First-principles data

| Crystal | Case | Theory | Remark | Optical dielectric constant ε_opt (E ∥ a) | ε_∞ (E ∥ b) | High-frequency dielectric constant along c |
|---|---|---|---|---|---|---|
| perovskite SrTiO3 with 1 Ba for Sr in 4 formula units | (001) film at -1% biaxial strain, space group P4mm, pseudocubic axes a ≤ b | PBEsol on r²SCAN+rVV10 geometries | this method missed its lab check; for one orientation of the dopants | 6.31 | 6.31 | 5.83 |
| anatase TiO2 with 1 Be for Ti and 2 F for O in 8 formula units | lowest arrangement found, stress-free, space group P1, the ideal anatase cell's axes a ≤ b | PBEsol on r²SCAN+rVV10 geometries | this method missed its lab check | 6.05 | 5.53 | 5.44 |
| RP-structured Ba2ZrO4 | pseudomorphic (001) layer, in-plane strain ε_xx = ε_yy = 0%, P42/ncm, indexed on the ideal RP cell with b ≥ a | LDA | the same calculation in PBEsol on the r2SCAN+rVV10 structure missed its lab check; functionals give different space groups | 4.52 | 4.52 | 4.66 |
| rutile TiO2 with 1 Ti replaced by Ba and 2 by Ta in a supercell of 8 formula units | space group Cm, lowest-energy configuration sampled, fully relaxed at zero pressure, a ≤ b in the parent rutile frame | LDA | the same calculation in PBEsol on the r2SCAN+rVV10 structure missed its lab check; the rutile cell is probably only metastable; the rutile cell is partly reconstructed | 4.83 | 4.83 | 5.63 |
| rutile TiO2 with 1 Ti replaced by Al and 1 by V in a supercell of 16 formula units | space group Cm, lowest-energy configuration sampled, fully relaxed at zero pressure, a ≤ b in the parent rutile frame | PBEsol | the same calculation in PBEsol on the r2SCAN+rVV10 structure missed its lab check | 6.99 | 6.99 | 8.23 |
| perovskite SrTiO3 with 2 Al substituting for Ti and 1 O vacancy per 4 formula units | lowest-energy configuration found, zero stress, space group P4/mmm, pseudocubic axes with a ≤ b ≤ c | PBEsol on r²SCAN+rVV10 geometries | this method missed its lab check | 4.76 | 4.76 | 5.02 |
| anatase polymorph of TiO2 with substitution of 2 Ti by Sc and 2 O by Cl in every 8 formula units | stress-free P1 structure, lowest-energy arrangement identified, parent anatase axes, a ≤ b | PBEsol | the same calculation in PBEsol on the r2SCAN+rVV10 structure missed its lab check | 5.05 | 5.06 | 3.78 |
| anatase TiO2 | (101) film at -0.5% biaxial strain, space group C2/m, the ideal anatase cell's axes | PBEsol on r²SCAN+rVV10 geometries | this method missed its lab check | 6.82 | 6.92 | 6.27 |
| SrTiO3 in the perovskite structure with 1 H_i and 1 Ti-site Al per 4 f.u. | zero-stress geometry in P1, lowest-energy atomic arrangement found, axes chosen so that a_pc ≤ b_pc ≤ c_pc | PBEsol on r²SCAN+rVV10 geometries | this method missed its lab check | 5.28 | 5.46 | 5.21 |
| periodic (100) heterostructure of rutile-structured TiO2 and SnO2 | 2 and 1 cation planes in turn, stress-free, space group Pnn2, the ideal rutile cell's axes | PBEsol on r²SCAN+rVV10 geometries | this method missed its lab check; the rutile cell can't hold a distortion that may lower it | 5.88 | 6.03 | 7.06 |
| anatase TiO2 with 1 Si for Ti in 8 formula units | (001) film at -2% biaxial strain, space group P2, the ideal anatase cell's axes a ≤ b | LDA | the same calculation in PBEsol on the r2SCAN+rVV10 structure missed its lab check | 6.32 | 6.32 | 5.94 |
| In-doped anatase TiO2 with 2 In substituting for Ti and 1 oxygen vacancy per 24 formula units | stress-free orthorhombic cell (Pmm2), most stable ordering examined, axes of the anatase prototype with a ≤ b | LDA | the same calculation in PBEsol on the r2SCAN+rVV10 structure missed its lab check | 6.55 | 6.23 | 5.96 |
| TiO2 in the rutile structure with W on 1 of the Ti sites and N on 2 of the O sites in 8 formula units | space group Cm, lowest-energy configuration sampled, fully relaxed at zero pressure, a ≤ b in the parent rutile frame | PBEsol on r²SCAN+rVV10 geometries | this method missed its lab check | 8.03 | 8.03 | 9.23 |
| scandium- and antimony-doped TiO2 anatase (4 Sc and 4 Sb in place of titanium in 8 formula units) | minimum-energy configuration among those examined, no residual stress, sp. gr. I-4m2, anatase parent-cell axes (a ≤ b) | PBEsol on r²SCAN+rVV10 geometries | this method missed its lab check | 4.16 | 4.16 | 4.08 |
| perovskite SrTiO3 with 3 Ba for Sr in 4 formula units | lowest arrangement found, (110) film at +2% biaxial strain, space group Pm, pseudocubic axes a ≤ b | LDA | the same calculation in PBEsol on the r2SCAN+rVV10 structure missed its lab check; for one orientation of the dopants | 6.10 | 6.10 | 5.80 |
| scandium- and tantalum-doped TiO2 anatase (2 Sc and 2 Ta in place of titanium in 8 formula units) | minimum-energy configuration among those examined, no residual stress, sp. gr. P-1, anatase parent-cell axes (a ≤ b) | PBEsol on r²SCAN+rVV10 geometries | this method missed its lab check | 5.61 | 5.73 | 5.22 |